First-principles data

Q: What does r2SCAN+rVV10 give for Mg(10-10) on Ba<sub>4</sub>Ta<sub>2</sub>O<sub>9</sub>(10-10), fit 4?
A: The shortest distance across is 2.07 Å and the interface dipole is 2.84 eV.

Q: What does r2SCAN+rVV10 give for YF<sub>3</sub>(010) on Sb<sub>2</sub>S<sub>3</sub>(100)?
A: The work of separation is 0.289 J/m², the shortest distance across is 2.66 Å and the interface dipole is 0.487 eV.

Task: estimate the r2SCAN+rVV10 result for I-42d ZnGeAs2(100) on Pa-3 SrN2O6(100), fit 2.
Answer: work of separation 0.282 J/m², shortest distance across 2.15 Å and interface dipole 0.0994 eV

Q: What does r2SCAN give for a Cr contact to AlGaAs<sub>2</sub>(110)?
A: The interface energy is 1.67 J/m².